Calculated properties

According to PBEsol, FeMgO3 (R-3, #148) ([0001] axis strained uniaxially by +1%) has a mean transverse strain of -0.240 %.
According to PBE, BaMnSb2 (I4/mmm, #139) ([110] axis strained uniaxially by -0.75%) has a mean transverse strain of 0.186 %.
At the PBEsol level, ordered TlTa0.5Nb0.5O3 (P4/mmm, #123) ([110] axis strained uniaxially by +2%) shows a mean transverse strain of -0.573 %.
At the r²SCAN level, HfTi4N5 (I4/m) (+3% uniaxial strain along [001]) shows a mean transverse strain of -0.483 %.
According to PBE+D3(BJ), I6Mg2Pb (R3m, #160) ([0001] axis strained uniaxially by -1.6%) has a mean transverse strain of 0.255 %.
At the PBE level, Ge2IrNiPd2 (P-4m2, #115) ([001] axis strained uniaxially by -1.6%) shows a mean transverse strain of 0.652 %.
According to PBEsol, hexagonal LiO (P6_3/mmc, #194) ([11-20] axis strained uniaxially by +1%) has a mean transverse strain of -0.184 %.
According to PBEsol, ordered In0.5Al0.5N (P3m1, #156) ([0001] axis strained uniaxially by +0.5%) has a mean transverse strain of -0.128 %.
According to PBEsol, As3BIn2 (P3m1, #156) ([0001] axis strained uniaxially by -0.5%) has a mean transverse strain of 0.152 %.
At the r²SCAN level, Hg (P6/mmm, #191) ([0001] axis strained uniaxially by +0.8%) shows a mean transverse strain of -0.193 %.
According to PBEsol, ordered HgSe0.8Te0.2 (I-4m2, #119) ([001] axis strained uniaxially by +2%) has a mean transverse strain of -0.822 %.
According to PBEsol, ordered In0.25Ga0.5Al0.25P (P-4m2, #115) ([001] axis strained uniaxially by +3%) has a mean transverse strain of -0.954 %.
According to PBEsol, CuPt-ordered Ga0.5Al0.5As ([0001] axis strained uniaxially by +2.4%) has a mean transverse strain of -0.466 %.
At the PBEsol level, trigonal Te ([11-20] axis strained uniaxially by +1.6%) shows a mean transverse strain of -0.429 %.
At the PBEsol level, CrHfN3Ti (P3m1, #156) ([0001] axis strained uniaxially by -1.2%) shows a mean transverse strain of 0.319 %.
According to LDA, ReW2O9 (P-3m1) (-2% uniaxial strain along [11-20]) has a mean transverse strain of 0.716 %.
According to PBEsol, Cd3Ga2O6 (R3m, #160) ([11-20] axis strained uniaxially by +3%) has a mean transverse strain of -1.284 %.
At the PBEsol level, bromellite (BeO) ([0001] axis strained uniaxially by +1.6%) shows a mean transverse strain of -0.236 %.
According to PBE, CSi3 (R3m, #160) ([1-100] axis strained uniaxially by -3%) has a mean transverse strain of 0.368 %.
At the r2SCAN+D3(BJ) level, Mo3S8Ta (P-6m2, #187) ([0001] axis strained uniaxially by +4.5%) shows a mean transverse strain of -0.087 %.
At the PBE level, CaOsO3 (I4/mcm) (+1.5% uniaxial strain along [110]) shows a mean transverse strain of -0.370 %.
According to r2SCAN+D3(BJ), NbWSe3Te (P3m1) (-1% uniaxial strain along [1-100]) has a mean transverse strain of 0.204 %.
At the PBE level, ordered AlP0.5As0.5 (R3m, #160) ([0001] axis strained uniaxially by +3%) shows a mean transverse strain of -0.549 %.
At the PBEsol level, MgZnO2 (P3m1) (+2% uniaxial strain along [0001]) shows a mean transverse strain of -0.614 %.